Computed values

Formula	System	Theory	Remark	Core-level Ir 4f7/2 binding energy (from the Fermi level, calibrated to one measured line) [eV]	Core-level Ir 4f7/2 binding-energy shift (relative to the substrate's own line) [eV]
bare Ir(111) surface	surface Ir atom (bonded to H and 9 Ir; level with the adsorbate-free surface's top heavy atom; one of 5 alike) beside reacted H2Se (split into Se (on Ir) and 2 × H (on Ir)), coverage 0.98 per nm²	PBEsol ΔSCF on r²SCAN+rVV10 geometries	its lab check passed, but had no case like this; other products may be lower	60.37	-0.44